## gaseous FeCl(CO)4, name: tetracarbonylchloroiron
binary-encounter-Bethe (BEB) theory on Hartree-Fock orbitals with an ωB97M-V threshold results
remark: not checked against measurements
total electron ionization cross section at 10 eV: 0.211 Å²
total electron ionization cross section at 12 eV: 0.573 Å²
total electron ionization cross section at 15 eV: 1.69 Å²
total electron ionization cross section at 20 eV: 3.79 Å²

## zinc oxide, Si–Cu defect pair (Si_Zn–Cu_Zn), charge +2, spin 1/2, about C1 symmetry, nucleus: O with 4 Zn at 1.96 to 1.98 Å, 4.88 Å from the atom with the most spin
HSE06 results
¹⁷O principal hyperfine coupling constant (smallest in magnitude): -0.68 MHz
¹⁷O HFC principal value A_ii (second largest in magnitude): -0.71 MHz
¹⁷O HFC principal value A_ii (greatest in magnitude): -2.56 MHz
core-polarization contribution to the ¹⁷O isotropic hyperfine coupling constant: 0.45 MHz

## clean MgO(100), reaction MgCl2(PEt3)2* + 2 H* (on O) → Mg vacancy holding 2 H + MgCl2(PEt3)2(g) at a top Mg atom (originally bonded to 5 O), 1.41 nm² slab cell
HSE06-D3(BJ)//r2SCAN+rVV10 results
remark: not checked against measurements; a state may be metastable; crowded by its periodic images
etch product desorption energy: 3.39 eV

## tetragonal (P42/nmc) ZrO2 with C on 3.12% of the anion sites and compensating vacancies on 3.12% of the O sites, stress-free, Zr32C2O60 cell
LDA results
remark: the same calculation in r2SCAN+rVV10 missed its lab check
relative energy with respect to the ferroelectric Pca2_1 phase: -26.8 meV per formula unit

## solid Mo(iPr-amd)(C3H7N)Cl3 (C3H7N has SMILES CC(C)[N-2]), ordered P21/c representation of a disordered molecular crystal, 8-formula-unit primitive cell, hypothetically packed as in the analogous W compound
rev-vdW-DF2 results
remark: this method missed its lab check on differences between like compounds; this functional's sublimation energies depend on the pseudopotentials
vibrationless sublimation energy Δ_subE at 0 K: 132.5 kJ/mol
molar enthalpy of sublimation at T = 298 K, taken as the electronic sublimation energy minus 2RT: 127.5 kJ/mol
energy required to separate the crystal into isolated molecules frozen at their crystal geometry: 139.6 kJ/mol
molecular relaxation energy (gas-phase minimum minus isolated molecule at its crystal geometry): -7.2 kJ/mol

## amorphous In-Ga-Zn-O (In:Ga:Zn = 2:3:1), Zn atom (neighbours O at 1.90, 1.92, 2.01 and 2.08 Å; nearest metal Ga at 3.01 Å; 2.35 Å from the defect) at an O vacancy (charge +2; the missing O was bonded to 2 In, 1 Ga and 1 Zn; nearest metals In at 2.3 Å, Zn at 2.3 Å, In at 2.9 Å, Ga at 2.9 Å and Ga at 3.4 Å)
r²SCAN results
remark: such values missed their lab check; a learned potential made the glass
⁶⁷Zn NQCC (C_Q): 26.7 MHz
electric-field-gradient (EFG) asymmetry η: 0.82

## zircon-type ZrSiO₄, P–N defect pair (P_Si–N_O), charge 0, Cs symmetry, local vibrational mode: the highest of 2, mainly a stretch of P-N
RPBE at r2SCAN's lattice results
remark: its lab check passed, but had no case like this
harmonic vibrational wavenumber: 1167 cm^-1

## trivalent Si center back-bonded to two Si atoms and one O atom near the Si(001)/HfSiO₄ interface, 0.6 Å into the Si from interface 2, the lower (001) face of Si against HfSiO4, total charge 0, reaction: Si• + H2S → Si-SH + H
HISS + transition-state theory with a kT/h prefactor results
remark: one path at one site in one model; the bonds that change differ from those named; the released atom ends up bonded, not free; not checked against measurements
base-10 logarithm of the reverse rate constant (s⁻¹) including zero-point energy at 125 °C: 0.9
base-10 logarithm of the reverse rate constant (s⁻¹) including zero-point energy at 400 °C: 6.1

## clean Ta(110), reaction SiH3* → SiH2* + H* (further dissociation; following SiH4 → SiH3* + H*; the grafted Si is bonded to three Ta of the surface), in-plane supercell area 1.23 nm²
RPBE//r2SCAN+rVV10 results
remark: not checked against measurements
activation energy: 0.06 eV
energy barrier of the reverse step: 0.55 eV

## amorphous In-Zn-O with In:Zn = 1:2, O atom (neighbours Zn at 2.05 Å (which has 5 O), Zn at 2.08 Å (4 O), Zn at 2.09 Å (4 O), Zn at 2.11 Å (5 O), Zn at 2.36 Å (6 O)), no defects, quench #3, broadening = 1 eV, energy calibrated to expt. ZnO peak
r2SCAN with a full core hole results
remark: such values missed their lab check; a learned potential made the glass
O K-edge absorption onset at a cross section of 0.25 Mb: 531.78 eV
centroid energy of the O K-edge absorption spectrum between 528 and 548 eV: 538.23 eV
energy of the 1st of 3 peaks in the oxygen K-edge X-ray absorption spectrum: 533.9 eV
E_peak (O K-edge XAS, 2nd of 3 peaks): 540.0 eV
photon energy at the 3rd of 3 O K-edge absorption maxima: 546.6 eV

## clean Au(111), ordered monolayer of the phosphonic acid C4H11O3P (R-PO(OH)2 → RPO3* + H2, R = butyl)
rev-vdW-DF2 results
remark: not checked against measurements; without the herringbone reconstruction; a small difference, which magnifies errors
ΔE per added molecule (3.43 → 3.92 molecules/nm², ΔE < 0 favorable): 1.4 eV
ΔE per added molecule (3.92 → 4.58 molecules/nm², ΔE < 0 favorable): 1.4 eV

## elementary step CH₃CH₂OH* → CH₃CHOH* + H* on PF₃-covered Mo(110) with 3.6 preadsorbed PF₃ per nm², slab cell with a surface area of 1.12 nm²
harmonic transition-state theory on RPBE//rev-vdW-DF2 results
log10(k_1/s⁻¹), forward step, T = 200 °C: 3.3
log10(k_1/s⁻¹), forward step, T = 300 °C: 4.9
log10(k_1/s⁻¹), forward step, T = 400 °C: 6.1
log10(k_rev/s⁻¹) at 300 °C, per site at unit coverages: 6.7

## CoCp2 adsorbed on hydroxylated β-Ga2O3(010), with 5.8 terminal OH and 5.8 bridging OH per nm², 0.73 intact molecules per nm²
r2SCAN+rVV10 results
remark: not checked against measurements
ΔE_ads (negative means binding): -0.99 eV

## SiH₄ on Si-terminated NbSi₂(101̄2) with 5.2 I atoms per nm² preadsorbed, slab cell with a surface area of 1.53 nm²
optB88-vdW//rev-vdW-DF2 results
remark: a rough estimate, and no saddle
E_pen through the adlayer (relative to the gas phase): 0.27 eV

## hydroxylated monoclinic HfO2(-111), with 2.3 terminal OH and 2.3 bridging OH per nm², band of the Hf-O stretch of OH bonded to two Hf (mixed with the antisymmetric Hf-O stretch of O bonded to three Hf and Mo; one mode per cell) at the reacting site after the step O-H* + MoF6 → O-MoF5* + HF, 1.3 nm² cell
PBEsol results
remark: not checked against measurements; other bonds also changed, which the equation doesn't show; the product may have lower forms; less sure, as it couples to atoms that were held
infrared intensity I_⊥ (per cell, field perpendicular to the surface plane): 0.2 km/mol

## clausthalite (lead selenide), Er substitutional on Pb
r2SCAN+rVV10 with HSE06 band edges + a hydrogenic model with r2SCAN's band mass results
remark: spin-orbit coupling matters here, and is left out; this method missed its lab check; 4f levels left out
E(+1/0) - E_VBM: 0.72 eV
E_CBM - E(+1/0): 0.00 eV

## ruthenium monosilicide [Pm3̄m], Rh diffusion by exchange with a vacancy, substitutional on the Si site, paired with V_Si
RPBE on r2SCAN geometries results
remark: the same calculation in r2SCAN missed its lab check; an upper bound
activation energy of diffusion at a fixed vacancy concentration: 1.90 eV

## bare AlAs(110) surface, neutral In atom on Al's site, in-plane supercell area 1.36 nm²
RPBE//r2SCAN+rVV10 results
remark: r2SCAN+rVV10 missed its lab check
E_seg (layer 6 → top layer), negative if favorable: -0.43 eV
ΔE_seg(L6→L2), negative for favourable segregation: -0.09 eV
E_seg(6→3), negative = favourable: -0.02 eV
segregation energy to the 4th atomic layer from the 6th (negative = energetically favored): -0.01 eV

## clean Ru(0001), band of the antisymmetric W-F stretch of F bonded to Ru and W (the lower in wavenumber of 2 such; one mode per cell) at the reacting site before the step WF5* → WF4* + F* (earlier: WF6 dissociates at its bond to F), 1.0 nm² per periodic cell
PBEsol results
remark: not checked against measurements
infrared intensity I_⊥ (per cell, field perpendicular to the surface plane): 0.1 km/mol

## NH₃-facilitated water attack on cluster-modeled SiCN (Si(CH₃)₃-NHSiH₃) with Si-N bond rupture in an aqueous medium, explicit solvation by 3 further H2O, 1 mol dm⁻³ etchant, by an associative mechanism
ωB97M-V/C-PCM//B3LYP-D4 results
remark: this method missed its lab check; ωB97M-V's Si-N barriers are far below those from measured etch rates
activation free energy at 25 °C (largest rise from the reactants or any earlier minimum): 127.2 kJ/mol
log₁₀(k_TST/s⁻¹) per bond (25 °C, [etchant] = 1 M): -9.5

## anatase TiO2 [I41/amd], Ni on Ti's site, charge +1, spin 1/2, about Cs symmetry, nucleus: O with 3 Ti at 1.92 to 2.00 Å, 2.74 Å from the atom with the most spin, mean of 2 alike
r2SCAN on HSE06 geometries results
remark: a lower, rearranged state exists; in a test radical the isotropic part was over 25% off the all-electron value
isotropic ¹⁷O hyperfine constant A_iso: -9.17 MHz
A_dip(¹⁷O) (A∥ = A_iso + 2A_dip): -6.77 MHz

## rhodium aluminide [Pm3̄m], La diffusion by exchange with a vacancy, substitutional on the Al site, paired with an Al vacancy, chemical potentials limited by the elemental phases or spontaneous vacancy formation, competing compounds neglected
RPBE on r2SCAN geometries results
remark: the same calculation in r2SCAN missed its lab check; an upper bound; diffusion in real samples may be far faster
Q with thermal equilibrium vacancies (Rh-rich limit): 1.49 eV
Q with thermal equilibrium vacancies (Al-rich limit): 3.08 eV

## the aqueous cleavage of the Si-N bond of Si(OH)3-NHSi(OH)3 (a cluster model of silicon nitride) by HO2⁻ (keeping its O-O bond), 3 further explicit waters, etchant at 1 mol/L, associative path
PBE0-D3(BJ)/SMD//B3LYP-D4 results
remark: this method missed its lab check; ωB97M-V's Si-N barriers are far below those from measured etch rates
activation free energy at 25 °C (largest rise from the reactants or any earlier minimum): 47.6 kJ/mol
log₁₀(k_TST/s⁻¹) per bond (25 °C, [etchant] = 1 M): 4.5

## reaction of In(OH)₂(H₂O)-OZn(OH)(H₂O)₂ with HCl in water breaking the In-O bond (cluster model of an In, Ga, Zn or Sn oxide such as IGZO or ITO), microsolvated by 3 additional waters, etchant at 1 mol L⁻¹ with its components already associated, alternative to the lowest-energy path found, new group first adds to the metal
ωB97M-V/C-PCM//B3LYP-D4 results
remark: this method missed its lab check; the metal has fewer neighbors than in many solids, so may react far more easily than its film; the metal may hold too few waters; ωB97M-V's barriers on metals are below measured ones; forms with a further bridge, which can be much lower, were left out
activation free energy at 25 °C (largest rise from the reactants or any earlier minimum): 45.5 kJ/mol